| Crystal | Space group | Case | Functional | Remark | Result |
|---|---|---|---|---|---|
| (101)-oriented V₅S₄ surface | I4/m | d_slab = 5.9 Å | r2SCAN+D3(BJ)-ATM | - | density of states within about 0.2 eV of the Fermi level 0.603 states/eV per atom |
| (100)-oriented Pu₂Ni₂In surface | P4/mbm | d_slab = 3.5 Å | r²SCAN | not the ground state; doubtful: it includes the strain energy of another functional's geometry | surface energy 1.00 J/m2 |
| KRhSe₂ | R3m | point defect Mn_Rh, with 14.3% manganese | GGA-PBEsol | - | net spin moment of the cell 4 μB; largest spin moment on one atom 3.678 μB |
| CuAu₂Te₄ | C2/m | - | GGA-PBEsol | - | lowest optical phonon at the zone centre (negative if imaginary) 32.37 cm⁻¹ |
| K2CuBr3 | Pnma | - | HSE | - | calculated widest gap near the Fermi level 3.634 eV; calculated gap between filled and empty levels 3.634 eV |
| (010)-oriented Ag₂SiTe₃ surface | Cmc2₁ | d_slab = 7.6 Å | HSE12s | - | calculated smallest direct gap 1.820 eV |
| Pt₄S₂Se₃Te₃ | - | point defect Br_Te (site 1 of 3) in a sheet, 1 in every 6 substituted | r2SCAN+D3(BJ)-ATM | - | substitution energy 0.03 eV |
| BaPt₃Cu₂ | P6/mmm | neutral point defect Hᵢ, relative to the pure elements, supercell of 36 atoms | optB88-vdW | doubtful: it includes the strain energy of another functional's geometry | defect formation energy 0.35 eV |